DFT results

Mg2ZnAs2 (space group P3m1), Cd substituting for Zn, 1 in 6 by MS0 → calculated widest gap near the Fermi level 0.755 eV, calculated gap between filled and empty levels 0.755 eV
CrSCl (chromium sulfide chloride) (space group P3m1, no. 156), two-dimensional (2D) nanosheet, 1 layer by rVV10 → magnetic moment 1.00 μB/atom
FePd3 (space group P6_3/mmc, no. 194), neutral Fe_Pd center, 24-atom cell by r2SCAN+rVV10 → density of states within about 0.4 eV of the Fermi level 0.633 states/eV per atom, spin polarisation near the Fermi level -49.41 %, net spin moment of the cell 28.75 μB, largest spin moment on one atom 3.574 μB
Y5Ir2, (001) thin film, about 7 Å thick, with Co for the outermost Ir by HSE06 → calculated band gap 0.00 eV
CaLaN4 (space group C2, no. 5), neutral V_N center (site 1 of 2), 24-atom cell by r2SCAN+SOC → density of states within about 0.4 eV of the Fermi level 0.414 states/eV per atom
CaPt4Ag (space group F-43m, no. 216), Cd_Ag center, 1 in 8 by mBEEF (remark: doubtful) → density of states within about 0.4 eV of the Fermi level 0.505 states/eV per atom
MgFe2P2O8 (space group P1, no. 1), neutral V_O center (site 7 of 8), 26-atom cell by TASK (remark: doubtful) → calculated widest gap near the Fermi level 1.043 eV
Cr2CoB2 (space group P4/mbm, no. 127) by EV93 → density of states within about 0.4 eV of the Fermi level 0.976 states/eV per atom, spin polarisation near the Fermi level -22.01 %, largest spin moment on one atom 0.719 μB
RbCaCl3 (rubidium calcium chloride) (space group R3c, no. 161), neutral V_Ca center, 40-atom cell by PBEsol → net spin moment of the cell 1.999 μB, largest spin moment on one atom 0.221 μB
MgGeN2 (space group P21/c), (001) surface, 8.3 Å film by PBEsol → ionization potential 4.96 eV
La4CoSnBi (space group P21/m), neutral Co-on-Sn antisite, 28-atom cell, from the pure elements by r2SCAN → formation energy 3.91 eV
HfNb2TiO8 (space group Imm2, no. 44) by PBEsol (remark: without LO-TO splitting) → highest zone-center phonon 697 cm-1
La8Ge5Sn (space group I-4, no. 82) by r2SCAN → lattice constant a 9.479 Å, lattice constant c 9.467 Å
ZrCuGe (001) (space group Pnma, no. 62), 3.7 Å film by HISS → work function 3.37 eV
Ag3Cu (11-20) (space group R-3m, no. 166), 7.0 Å film by vdW-DF-cx → density of states within about 0.2 eV of the Fermi level 0.274 states/eV per atom
Mg4IrRhSn2 (space group P-6m2, no. 187) by OFR2 → density of states within about 0.4 eV of the Fermi level 0.399 states/eV per atom